formula & space group & case & method & volume [Å³ per atom] \\
\hline
tetragonal Hf$_4$PtCo & P4/mmm, no. 123 & - & rMS-RPBEl & 18.4 \\
orthorhombic RbYLuF$_7$ & Amm2, no. 38 & - & DFT (r2SCAN) & 16.8 \\
stannite Cu2CdSnS4 & I-42m & +1.2% uniaxial strain along [100] & DFT-PBEsol & 20.7 \\
Y2Fe2CSi2 & C2/m & at 4.5 GPa & DFT-PBEsol & 14.5 \\
V3In & P4/mmm & - & MACE-MPA-0 (machine-learned potential) & 15.4 \\
tetragonal Sr$_3$BeN$_2$O & P4/mmm, no. 123 & - & DFT-PBEsol & 16.9 \\
cubic ordered Mg$_{0.25}$Cd$_{0.5}$Zn$_{0.25}$ & Fm$\bar{3}$m, no. 225 & - & PET-OMAD-S (machine-learned potential) & 19.0 \\
cristobalite-type PNO & I2$_1$2$_1$2$_1$, no. 24 & - & HSEsol & 12.4 \\
trigonal CsCdSbCl$_6$ & P312, no. 149 & - & PET-OMat-S (machine-learned potential) & 36.8 \\
orthorhombic BaPdSi$_3$ & Fmm2, no. 42 & - & vdW-DF2 & 22.3 \\
chalcopyrite zinc tin nitride & - & +0.5% biaxial strain in the (001) plane & DFT-PBEsol & 13.4 \\
tetragonal AgScSnO$_4$ & I$\bar{4}$, no. 82 & - & DFT-PBEsol & 17.5 \\